First-principles data

At the r²SCAN+rVV10 with HSE06 band edges level, the KNiF<sub>3</sub>(100) [Pm-3m]/RuS<sub>2</sub>(100) [Pa-3] interface shows a band offset VBM(KNiF<sub>3</sub>) − VBM(RuS<sub>2</sub>) of -1.06 eV and a band offset CBM(KNiF<sub>3</sub>) − CBM(RuS<sub>2</sub>) of 3.43 eV.

At the r²SCAN+rVV10 with HSE06 band edges level, the KMgF<sub>3</sub>(110) [Pm-3m]/SnO<sub>2</sub>(110) [P4<sub>2</sub>/mnm] interface, fit 2 shows a band offset VBM(KMgF<sub>3</sub>) − VBM(SnO<sub>2</sub>) of -2.86 eV and a band offset CBM(KMgF<sub>3</sub>) − CBM(SnO<sub>2</sub>) of 4.08 eV.

At the r²SCAN+rVV10 with HSE06 band edges level, the K<sub>2</sub>Te(110) [Fm-3m]/Sr<sub>2</sub>SnS<sub>4</sub>(010) [Ama2] interface shows a band offset VBM(K<sub>2</sub>Te) − VBM(Sr<sub>2</sub>SnS<sub>4</sub>) of 0.547 eV and a band offset CBM(K<sub>2</sub>Te) − CBM(Sr<sub>2</sub>SnS<sub>4</sub>) of -0.257 eV.

At the r²SCAN+rVV10 with HSE06 band edges level, the Lu<sub>2</sub>SiO<sub>5</sub>(20-1) [C2/c]/HfO<sub>2</sub>(100) [P4<sub>2</sub>/nmc] interface shows a band offset VBM(Lu<sub>2</sub>SiO<sub>5</sub>) − VBM(HfO<sub>2</sub>) of -0.110 eV and a band offset CBM(Lu<sub>2</sub>SiO<sub>5</sub>) − CBM(HfO<sub>2</sub>) of 0.102 eV.

According to r²SCAN+rVV10 with HSE06 band edges, the KI(110) [Fm-3m]/MgPdF<sub>6</sub>(01-12) [R-3] interface has a band offset VBM(KI) − VBM(MgPdF<sub>6</sub>) of 3.28 eV and a band offset CBM(KI) − CBM(MgPdF<sub>6</sub>) of 3.75 eV.

At the r²SCAN+rVV10 with HSE06 band edges level, the Si(111) [Fd-3m]/AlAsO<sub>4</sub>(0001) [P3<sub>1</sub>21] interface shows a band offset VBM(Si) − VBM(AlAsO<sub>4</sub>) of 3.57 eV and a band offset CBM(Si) − CBM(AlAsO<sub>4</sub>) of -1.55 eV.

At the r²SCAN+rVV10 with HSE06 band edges level, the LaYO<sub>3</sub>(110) [Pnma]/Ba<sub>3</sub>Nb<sub>2</sub>O<sub>8</sub>(0001) [R-3m] interface shows a band offset VBM(LaYO<sub>3</sub>) − VBM(Ba<sub>3</sub>Nb<sub>2</sub>O<sub>8</sub>) of 1.76 eV and a band offset CBM(LaYO<sub>3</sub>) − CBM(Ba<sub>3</sub>Nb<sub>2</sub>O<sub>8</sub>) of 1.93 eV.

At the r²SCAN+rVV10 with HSE06 band edges level, the BiOF(001) [P4/nmm]/GaSe(0001) [P6<sub>3</sub>/mmc] interface shows a band offset VBM(BiOF) − VBM(GaSe) of -1.95 eV and a band offset CBM(BiOF) − CBM(GaSe) of 0.458 eV.

At the r²SCAN+rVV10 with HSE06 band edges level, the XeF<sub>4</sub>(10-2) [P2<sub>1</sub>/c]/GaN(110) [F-43m] interface shows a band offset VBM(XeF<sub>4</sub>) − VBM(GaN) of -1.11 eV and a band offset CBM(XeF<sub>4</sub>) − CBM(GaN) of 0.536 eV.

At the r²SCAN+rVV10 with HSE06 band edges level, Fm-3m NaBr(100) on P42/ncm AuI(001) shows a band offset VBM(NaBr) − VBM(AuI) of -1.66 eV and a band offset CBM(NaBr) − CBM(AuI) of 1.57 eV.

According to r²SCAN+rVV10 with HSE06 band edges, the InAs(110) [F-43m]/TiO<sub>2</sub>(110) [P4<sub>2</sub>/mnm] interface has a band offset VBM(InAs) − VBM(TiO<sub>2</sub>) of 1.92 eV and a band offset CBM(InAs) − CBM(TiO<sub>2</sub>) of -1.16 eV.

At the r²SCAN+rVV10 with HSE06 band edges level, the Y<sub>3</sub>TaO<sub>7</sub>(100) [C222<sub>1</sub>]/InP(110) [F-43m] interface shows a band offset VBM(Y<sub>3</sub>TaO<sub>7</sub>) − VBM(InP) of -2.00 eV and a band offset CBM(Y<sub>3</sub>TaO<sub>7</sub>) − CBM(InP) of 1.69 eV.